First-principles data

Within r²SCAN, Sc$_2$Mo$_3$Mn$_4$Al$_3$C$_6$ (P$\bar{6}$2m, hexagonal) is found to have a compression modulus of 157 GPa.
TiVRu$_4$Ge$_2$ (R$\bar{3}$m, rhombohedral) was studied in r²SCAN, where its compression modulus equals 251 GPa.
Fe3Co4Rh (P4/mbm) was studied in r²SCAN, where its compression modulus equals 199 GPa.
B$_{28}$C$_3$ (P1, triclinic) was studied in r²SCAN, where its compression modulus equals 236 GPa.
Li$_7$MgMn$_6$Se$_7$Br$_7$ (P3, trigonal) was studied in r2SCAN+U+rVV10, where its compression modulus equals 34 GPa.
Within r²SCAN, Be$_3$Al$_2$C$_3$ (R3m, rhombohedral) is found to have a compression modulus of 195 GPa.
MnSi$_2$B$_2$O$_8$ (P$\bar{3}$1c, trigonal) was studied in r2SCAN+U, where its compression modulus equals 152 GPa.
Within r²SCAN, ordered HfZrMn$_3$In$_{0.5}$Ga$_{0.5}$ (P2, monoclinic) is found to have a compression modulus of 96 GPa.
Within r²SCAN, Sc3CrC2N2 (P63/mmc) is found to have a compression modulus of 200 GPa.
ZnMnO$_2$ (R$\bar{3}$m, rhombohedral) was studied in r2SCAN+U, where its compression modulus equals 176 GPa.
SiTe$_4$ (P$\bar{4}$, tetragonal) was studied in r²SCAN, where its compression modulus equals 12 GPa.
olivine lithium magnesium orthophosphate was studied in r²SCAN, where its compression modulus equals 97 GPa.
Within r²SCAN, Sc$_2$Fe$_3$Rh (R$\bar{3}$m, rhombohedral) is found to have a compression modulus of 133 GPa.
La2Th3 (Immm) was studied in r2SCAN+rVV10, where its compression modulus equals 38 GPa.
Within r2SCAN+D4, Zr$_3$As$_2$Se$_4$ (Immm, orthorhombic) is found to have a compression modulus of 92 GPa.
Mg$_5$Ni$_2$O$_8$ (P$\bar{3}$m1, trigonal) was studied in r²SCAN, where its compression modulus equals 102 GPa.